Calculated properties

crystal & functional & remark & ΔH_r at 298 K [eV] \\
\hline
reaction Ru(PF3)5(g) + 15 H2O(g) → Ru(s) + 15/2 O2(g) + 5 PH3(g) + 15 HF(g) & ωB97M(2) with measured sublimation enthalpies & the same calculation in ωB97M-V missed its lab check & 46.81 \\
reaction MoH2Cp2(g) + 10 H2O2(g) → Mo(s) + 10 CO2(g) + 16 H2(g) & ωB97M(2) with measured sublimation enthalpies & the same calculation in ωB97M-V missed its lab check & -29.44 \\